## hexagonal NaKRbAs (P6₃mc, no. 186)
DFT-PBEsol results
remark: doubtful: the gap is so narrow that the bands may be inverted
orientationally averaged effective hole mass (harmonic average): 0.820 m₀

## trigonal SnAlO₃ (P3̄1m, no. 162)
r2SCAN+D3(BJ) results
orientationally averaged effective hole mass (harmonic average): 0.548 m₀

## tetragonal In₂Zn₅S₈ (I4̄m2, no. 119)
TM results
orientationally averaged effective hole mass (harmonic average): 0.551 m₀

## C4H16Cl6N2Pt (Immm)
r2SCAN+D3(BJ) results
remark: doubtful
orientationally averaged effective hole mass (harmonic average): 4.671 m₀

## p-chloranil (C₆Cl₄O₂), (001) biaxial strain, ε∥ = +1.5%, ε⊥ = 0
r2SCAN+D3(BJ) results
remark: doubtful
orientationally averaged effective hole mass (harmonic average): 2.883 m₀

## Mg2Y2O5 (P63/mmc), on the lattice of Mg2Sc2O5
SCAN results
remark: doubtful
orientationally averaged effective hole mass (harmonic average): 1.396 m₀

## monoclinic AlGa₂P₃ (Cm, no. 8), external pressure of 1 GPa
PBEsol+D3 results
orientationally averaged effective hole mass (harmonic average): 0.309 m₀

## tetragonal Rb₂GeBr₂I₂ (I4/mmm, no. 139), (001) biaxial strain, ε∥ = +2%, ε⊥ = 0
DFT-r2SCAN results
orientationally averaged effective hole mass (harmonic average): 0.233 m₀
E_strain: 4.116 meV/atom
⟨σ∥⟩ (tension positive): 0.830 GPa